Computed values

crystal & space group & case & method & Q$_{Bader}$(La), q = +1 [e] \\
\hline
MgZn7Se8 & F-43m & La on Zn's site, an ordered alloy, on the 4b site with 4 Se neighbours at a mean 2.47 Å & r²SCAN & 1.84 \\